Calculated properties

According to GGA-PBE, LiCr3Fe3P4 (P-6m2) has a ΔEf of -0.55 eV atom⁻¹. According to r²SCAN, HfWTi2O8 (Cmmm) has a ΔEf of -3.06 eV atom⁻¹. At the r²SCAN level, HfSi3C2Ge2 (P3m1) (remark: doubtful: it includes the strain energy of another functional's geometry) shows a ΔEf of 0.09 eV atom⁻¹. At the SevenNet-l3i5 (machine-learned potential) level, Mg3PAs (Pmm2) shows a ΔEf of -0.58 eV atom⁻¹. At the r²SCAN level, NaLiBa2Sb2 (P-62m) (remark: doubtful: it includes the strain energy of another functional's geometry) shows a ΔEf of -1.07 eV atom⁻¹. According to GGA-PBE, Hf4Al2CN (P-3m1) has a ΔEf of -0.99 eV atom⁻¹. According to PBE+U, KFeNiF5 (Imma) has a ΔEf of -2.50 eV atom⁻¹. At the MACE-MPA-0 (machine-learned potential) level, CaTiFe4 (F-43m) shows a ΔEf of 0.09 eV atom⁻¹. According to MACE-MPA-0 (machine-learned potential), Zr2NbCN2 (Cm) (Cm order with 56% unlike pairs) has a ΔEf of -0.93 eV atom⁻¹. At the SevenNet-l3i5 (machine-learned potential) level, Na6GeO (P-6m2) shows a ΔEf of -0.28 eV atom⁻¹. According to GGA-PBE, PdNiGe (Pmn2_1) (remark: doubtful: it includes the strain energy of another functional's geometry) has a ΔEf of -0.32 eV atom⁻¹. At the r²SCAN level, Mg2Zn3O5 (R3m) (remark: doubtful: it includes the strain energy of another functional's geometry) shows a ΔEf of -2.15 eV atom⁻¹.